Simulation summary

K2CdSiO4 [Pca2_1, No. 29] by r2SCAN shifted to the HSE06 gap → refractive index at long wavelengths 1.65, electronic permittivity 2.74, refractive index at 589 nm 1.68, birefringence at long wavelengths 0.003, birefringence at 589 nm 0.004, Abbe number 44